Crystal, Case, Functional, Remark, C_Q (e²qQ/h) of ¹⁷O [MHz]
"a-InGaZnO₄ (low density, 5.24 g/cc)", "O atom (bonded to 1 In, 1 Ga and 2 Zn; 2.96 Å from the defect) at interstitial H (charge -1; as a hydroxyl; nearest metals Zn at 2.5 Å, In at 2.7 Å, Zn at 2.7 Å, Ga at 3.0 Å and Zn at 3.2 Å)", HSE06 on r²SCAN geometries, "such values missed their lab check; a learned potential made the glass; metals trap two of the electrons, and in HSE06 such forms are almost never as stable as charge +1; includes a lasting rearrangement of the glass", -2.99